Calculated properties

α-cristobalite-like CO₂ (P4₁2₁2)
functional: DFT (LDA)
theoretical E_g: 6.46 eV

RuNiCu (I4mm), under uniaxial strain of +0.5% in the [100] direction
functional: DFT (PBE)
theoretical E_g: 0.00 eV

TiOSe (F-43m), at the lattice parameters of ZrOSe
functional: DFT (PBEsol)
remark: doubtful: the gap is so narrow that the bands may be crossed or inverted
theoretical E_g: 0.03 eV

SnBe₄SSe₄ (Imm2)
functional: r2SCANh
theoretical E_g: 0.74 eV